Computed values

We ran r2SCAN+rVV10 on RuAl(110) on OsB2(110) (ruthenium diboride structure) (remark: this method failed its lab check) and found that its work of separation (WoS) is 4.11 J m⁻², its adhesion energy Wad (capped at twice the metal's surface energy) is 4.11 J m⁻² and its Young's contact angle is 59 °.
We ran DFT (r2SCAN) on the NbPd₃/β-Ga₂O₃(-201) contact and found that its specific interface energy γi is 1.18 J m⁻².